* GaSe, sheet: HSE06@PBE VBM depth below vacuum 6.3 eV
* MoW3S2Se6 (space group P3m1, #156), As-on-S substitution (next to 3 Mo), on 1 of 6 sublattice sites: PBE+D3(BJ) substitutional energy 1.8 eV
* SiC (space group P3m1, #156), P-on-C substitution (site 5 of 5), on 1 of 20 sublattice sites: DFT-PBEsol (remark: doubtful) total spin moment per cell 0.105 Bohr magnetons, maximum local spin moment 0.002 Bohr magnetons
* IrO2 (space group P4_2/mnm, #136), (100) facet, 17.9 Å thin film: DFT-PBEsol density of states N(E) averaged over approximately EF ± 0.2 eV 0.657 states/eV per atom
* ordered Mg0.5Zn0.5O (space group R-3m, #166), (11-20) facet, 4.6 Å thin film: DFT-HSE06 CBM depth below vacuum 3.7 eV
* Co2Fe, (0001) slab, parent-cubic {111} orientation, with a thickness of about 12 Å: DFT-PBE E_vac − EF 4.9 eV
* L12 Co3W, (111) facet, 8.3 Å thin film: revPBE E_vac − EF 4.7 eV
* PtIr (space group R-3m): PET-OMAD-S (machine-learned potential) E_f 0.1 eV per atom
* In2GaSbAs2 (space group P3m1), Ge substituting for As (next to 3 Ga and 1 In), 1 in 8: DFT-PBEsol unit-cell parameter a 4.270 Å, lattice parameter c 10.76 Å, mean distance between the dopant and its 4 nearest neighbours 2.527 Å, ΔV_atom/V_atom -0.619 %
* antifluorite Li2Te, (311) facet, 11.8 Å thin film: DFT-PBEsol VBM depth below vacuum 4.6 eV
* zinc-blende SiGe (space group F-43m), (110) surface, 7.8 Å film, hydrogen-capped: DFT-PBEsol calculated direct gap Eg,dir 1.145 eV
* RuZrN2 (space group R-3m, #166), (11-20) facet, 4.9 Å thin film: DFT-PBEsol average nearest-neighbor distance ⟨dNN⟩ 2.115 Å, slab thickness between the outermost nuclei 3.189 Å, minimum atomic pair distance r_min 2.083 Å
* HfZrSi2O8 (space group I-4m2), neutral O vacancy (site 1 of 2), 36-atom cell, from the pure elements: SevenNet-0 (machine-learned potential) formation energy 6.1 eV
* AlIn2Sb2As (space group Imm2, #44), (100) facet, 4.4 Å thin film: DFT-PBEsol VBM depth below vacuum 5.0 eV
* PbSrCl4 (space group R-3m, #166), (11-20) facet, 5.0 Å thin film: DFT-PBE average nearest-neighbor distance ⟨dNN⟩ 2.795 Å, slab thickness between the outermost nuclei 2.996 Å, minimum atomic pair distance r_min 2.728 Å
* zinc-blende CdSe, In-on-Cd substitution, on 1 of 16 sublattice sites: DFT-PBE (remark: doubtful) total spin moment per cell 0.500 Bohr magnetons, maximum local spin moment 0.089 Bohr magnetons